First-principles data

| Formula | Case | Functional | Remark | Result |
|---|---|---|---|---|
| InGaZnO4 with an amorphous structure | O atom (bonded to 1 In, 1 Ga and 1 Zn; to 1 In, 1 Ga and 2 Zn without the defect; 3.52 Å from the defect) at an O vacancy holding one H (charge -1; as H on metal; the missing O was bonded to 2 Ga and 1 Zn; nearest metals Ga at 1.6 Å, Zn at 1.6 Å, Ga at 1.9 Å, Zn at 3.6 Å and Ga at 3.8 Å) | LAK on r2SCAN geometries | such values missed their lab check; a learned potential made the glass; metals trap two of the electrons, and in HSE06 such forms are almost never as stable as charge +1; includes a lasting rearrangement of the glass | ¹⁷O quadrupolar coupling constant C_Q 3.61 MHz |
| reaction of WOCl4 with Si2H6 to form WO(SiH3)Cl3 and SiH3Cl in the gas phase | - | r2SCAN-D4 on a saddle from the learned potential OrbMol-v2 | not checked against measurements; DFT didn't confirm this saddle | singlet TS electronic energy with respect to the isolated reactants 113.8 kJ mol⁻¹ |
| Ni(111) with adsorbed BHOC(CH3)(CHC(CH3)(O)) | - | rev-vdW-DF2 | - | longest O-C bond length in the adsorbate 1.42 Å; r_max(C–C), adsorbate-internal bonds 1.51 Å |
| breaking of the silicon–silicon bond in SiH3-SiH3 (a molecular model of silicon) by the HF2⁻ ion in water | 3 additional explicit water molecules, 1 M etchant, associative mechanism | DLPNO-CCSD(T)/CBS//B3LYP-D4 plus ωB97M-V/SMD solvation | this method missed its lab check; the change with temperature is unreliable | log10 of the reaction rate per bond in 1/s from the Eyring equation at 80 °C with 1 M etchant -3.6 |
| Ge(001)-(2×1):H surface (termination intact outside the sites involved) | band of the symmetric Si-H stretch of SiH3 bonded to Ge (2 modes per cell) at the reacting site after the step Si2H6(g) → SiH3* + SiH3* (at the two atoms of one dimer (bare Ge and bare Ge)), in-plane cell area of 2.6 nm² | r2SCAN+rVV10 | not checked against measurements; this method's intensities are noisy on Si and Ge, and weak ones by twofold or more; the product may have lower forms | infrared intensity I_⊥ (per cell, field perpendicular to the surface plane) 40 km/mol |
| NH3* → NH2* + H* on acac-precovered Ir(111) (1.9 acac/nm²) | 1.61 nm² cell, acac: acetylacetonate | harmonic transition-state theory on RPBE//rev-vdW-DF2 | any barrier to entering the layer is left out | log10 of the unblocked reaction probability per gas-surface encounter at 300 °C (no blocking by the layer) -9.0 |
| splitting of chemisorbed CH3NCH2 into adsorbed CH3NCH and a hydrogen adatom on Si-terminated NiSi2(111) | - | RPBE//rev-vdW-DF2 | not checked against measurements | ΔE_rxn (species adsorbed separately) 0.38 eV |
| Te on S's site in free-standing monolayer 1T-ZrS2 | - | HSE06 hybrid DFT | such values missed their lab check | E(+2/0) - E_VBM 0.37 eV; E_CBM - E(+2/0) 1.68 eV; (+2/0) transition level referenced to vacuum -6.74 eV |
| gallium nitride GaN | nearest-neighbor V_Ga–B_Ga pair, charge 0, spin 3/2, about C1 symmetry, nucleus: B with 4 N at 1.60 to 1.66 Å, part of the defect, 1.6 Å from the atom with the most spin | HSE06 hybrid DFT | - | ¹¹B nuclear quadrupole coupling eQV_zz/h -0.21 MHz; EFG asymmetry (V_xx − V_yy)/V_zz 0.43; site spin magnetisation (Voronoi-cell integration) -0.012 electrons; integrated s spin density inside the atomic PAW sphere -0.005 electrons; p-projected spin magnetization within the atom's PAW sphere -0.015 electrons |
| gaseous Ru(C9H15O2)3 (C9H15O2 has SMILES CCCCC(C(C)=O)=C(C)[O-]) | from the crystal with space group P-1, 2 formula units per primitive cell, hypothetical packing copied from the Co analogue | r2SCAN on an unrelaxed geometry taken from a crystal | - | energy of the S = 3/2 state relative to the S = 1/2 state 179 kJ/mol |
| AlN(0001) with 75% of the surface Al atoms bearing NH2 and 25% bearing NH3 | bis(cyclopentadienyl)ruthenium adsorbed, 1.00 nm² slab cell, gas phase at 10 Pa | transition-state theory on ωB97M-V//r2SCAN+rVV10 | not checked against measurements; the polar slab has an unscreened field | log10 of the equilibrium site occupancy (fraction of sites) by the intact molecule at 250 °C, neglecting reactions -6.9 |
| the gas-phase reaction GeCl3(OEt) → GeCl3(OH) + C2H4 | - | transition-state theory on ωB97M(2)//PBE0-D3(BJ) | not checked against measurements | decadic logarithm of k∞ in s⁻¹ at a temperature of 200 °C -13.5; decadic logarithm of k∞ in s⁻¹ at a temperature of 300 °C -8.7; decadic logarithm of k∞ in s⁻¹ at a temperature of 400 °C -5.3 |
| interstitial O in amorphous In-Ga-Zn-O with an In:Ga:Zn atomic ratio of 2:1:3 | at a site where it rests at charge 0 as a peroxide ion, with O bonded to Ga at 1.91 Å, In at 2.38 Å, and O bonded to Zn at 2.01 Å, Zn at 2.02 Å, Zn at 2.15 Å | HSE06 hybrid DFT | a learned potential made the glass; not checked against measurements, and a related check on crystals missed; one site in one model; includes a lasting rearrangement of the glass | E(0/−2) - E_VBM 1.33 eV |
| surface reaction RhF4_ads → RhF3_ads + F_ads on RhAl(110), Al/Rh termination | - | rev-vdW-DF2 | this method puts whole depositions too far uphill | ΔE_rxn (species adsorbed separately) 0.51 eV |
| V_O+NH near the interface of amorphous HfO2 on amorphous In3GaZn2O8 | 0.5 Å from interface 1 on the amorphous In3GaZn2O8 side | HSE06 hybrid DFT | one site in one model; a metastable level; the glass itself may hold the carrier; the passivant doesn't stay bonded at the defect; this method missed its lab check | thermodynamic transition level ε(+1/0) relative to the valence band maximum of amorphous In3GaZn2O8 0.38 eV |
| gas-phase reaction GeCl3(StBu) → GeCl3 + StBu | - | CCSD(T)//PBE0-D3(BJ) | not checked against measurements | reaction enthalpy for bond cleavage at 298 K 306.8 kJ mol⁻¹ |
| the gas-phase silylation WH2Cp2 + SiH4 → WH(SiH3)Cp2 + H2 | - | r2SCAN-D4//ωB97X-D3(BJ) | not checked against measurements | Δ‡H at 298 K (singlet PES, referenced to separated reactants) 188.2 kJ mol⁻¹ |
| organosilicate glass (SiCOH) with CH2 as a quarter of its bridges (modelled as Si32C16O48H32) | reaction Si-O + HF → Si-F + H-O of one molecule with one Si-O bond, at one 1.63 Å bond picked as typical, with the attacked Si bonded to 4 O, and the leaving O to 2 Si at an angle of 128° to the bond, in the product | r2SCAN+rVV10 | the glass is a bond-switching model | Bader charge on the attacked Si atom 3.28 e; net Bader charge on the departing O -1.50 e; QTAIM charge of the molecule's F atom -0.85 e; AIM charge on the hydrogen atom being transferred 0.68 e |
| a free-standing (011) film of 8 cation layers cut from polar orthorhombic (Pca21) Hf0.5Zr0.5O2 | polar axis c, Hf and Zr in alternate planes, in-plane lattice relaxed, with areas as cut, with 1 × (OH⁻ added on the positive face and H⁺ added on the negative face) per 37 Å² cell | r2SCAN+rVV10 | not checked against measurements; sensitive to the arrangement of H; the k-mesh can miss a band edge | E_vac − E_CBM(bulk) at the positive polar face 2.73 eV; electron affinity of the P− face measured from the bulk E_C 1.73 eV |
| magnesium oxide MgO | point defect Li_Mg, defects of charge -1 at 1 × 10²⁰ cm⁻³, no scattering by free electrons or holes | r2SCAN + T-matrix and Boltzmann transport | this method missed its lab check on dopants that give free carriers; the defect's scattering is probably a little low | κ_lat at room temperature with the defect modeled as a pure force-constant perturbation 47.0 W m-1 K-1 |
| Cl at the Σ11 (113) symmetric tilt boundary about [1-10] in fcc Cu | on Cu sites, solute coverage 1.18 atoms/nm² | LAK + Landauer transport | the same calculation in r2SCAN missed its lab check on pure metals' clean boundaries; may not be converged | excess specific resistance relative to the clean boundary 0.173 fΩ m²; RA 0.240 fΩ m²; average electron reflection coefficient 21.4 %; G/A (Landauer) 0.8893 ×10¹⁵ S/m² |
| gaseous SbMe2(NHMe) | name: dimethyl(methylamido)antimony | B2GP-PLYP-D3(BJ)//ωB97X-D3(BJ) | not checked against measurements; the ion is at best metastable | adiabatic electron affinity EA_ad -0.71 eV; anion VDE 0.49 eV |
| Ti(HI)(NH)I(a) → Ti(NH)I(a) + HI(a), TiN(100), N/Ti termination | - | harmonic transition-state theory on r2SCAN+rVV10//rev-vdW-DF2 | the same calculation in rev-vdW-DF2 missed its lab check on barriers | log10 of the forward rate constant in s⁻¹ at 200 °C 10.8; log10 of the forward rate constant in s⁻¹ at 300 °C 11.2; log10 of the forward rate constant in s⁻¹ at 400 °C 11.5; log10 of the reverse reaction rate per site in s⁻¹ at unit coverages and 300 °C 12.8 |
| aqueous conversion of [Cu(OH)3(H2O)]⁻ (square planar, doublet) to [Cu(OH)3]⁻ (T-shaped, doublet) | balanced with H2O(l) | PBE0-D3(BJ)/SMD//B3LYP-D4 with no outer waters | not checked against measurements | standard Gibbs energy change (ΔG°, 25 °C) -3.5 kJ mol⁻¹ |